* a-SiO$_2$ (4.1 OH/nm²), 1-hexyne adsorbed, supercell area of 1.45 nm²: ωB97M-V//r²SCAN+rVV10 (remark: not checked against measurements; one patch of a glass that a learned potential made; the slab has a lower form) molecular ΔE$_{ads}$ (negative for binding) -0.97 eV
* w-AlN:B with B at 8.33% of cation sites, (0001) growth plane, -1% biaxial strain, disorder represented by a single quasi-random Al$_{44}$B$_4$N$_{48}$ supercell: r²SCAN+rVV10 Al effective coordination number 4.0, average bond length l$_{av}$ of Al 1.873 Å, B effective coordination number 4.0, average bond length l$_{av}$ of B 1.651 Å, N effective coordination number 3.8, average bond length l$_{av}$ of N 1.841 Å
* the gas-phase reaction GeF → Ge + F: CCSD(T)//PBE0-D3(BJ) bond strength as the dissociation enthalpy at T = 298 K 497.6 kJ/mol
* CoCl$_2$⁻ + C$_2$H$_4$⁺ ion-pair channel of gas-phase CoCl$_2$(C$_2$H$_4$) under electron impact: PBE0-D3(BJ)//ωB97X-D3(BJ) (remark: not checked against measurements) thermodynamic threshold energy at 0 K 8.39 eV
* gas-phase TS for MoF$_6$ + Si(NH$_2$)$_4$ → Mo(NHSi(NH$_2$)$_3$)F$_5$ + HF, singlet path; second reactant: a molecular model of an amino group; surface modeled: silicon nitride: ωB97X-D3(BJ) bond-forming H···F distance 1.06 Å, forming-bond H-F Mayer BO 0.65
* amorphous In-Zn mixed oxide with a molar In-to-Zn ratio of 1:1, O atom (bonded to 2 In and 1 Zn; 2.98 Å from the defect) at interstitial H (charge +1; as a hydroxyl; nearest metals In at 2.5 Å, In at 2.7 Å, In at 2.7 Å, Zn at 2.8 Å and Zn at 2.9 Å): r²SCAN (remark: not checked against measurements; a learned potential made the glass; includes a lasting rearrangement of the glass; without the cell's charged background, about 0.2 eV higher per unit of positive charge; with the core hole its sign may differ) initial-state O 1s core-level binding energy shift relative to the O average in the defect-free film -0.14 eV, initial-state O 1s core-level binding energy shift relative to the same atom in the defect-free structure 0.17 eV
* Al(CH$_3$)$_2$I_ads on copper (111): rev-vdW-DF2 ΔZPE of adsorption 0 eV, net adsorbate charge (Bader partitioning of the electron density) 0.18 e, ΔΦ upon adsorption (1 adsorbate per 0.9 nm²) -0.25 eV, top harmonic vibrational frequency of the adsorbed species 3005 cm^-1
* Rh3 cluster adsorbed on the bare WC(0001) surface with W termination, most favorable adsorption geometry found, cluster unreacted with the surface: r²SCAN+rVV10 (remark: this method missed its lab check) energy gain per atom on clustering of isolated adatoms (positive if clustering is favourable) 0.21 eV, detachment energy of one atom to an isolated adatom 0.52 eV, energy per metal atom referenced to the bulk phase of the metal -0.29 eV, E$_b$/n relative to isolated gas-phase atoms (positive = bound) 6.08 eV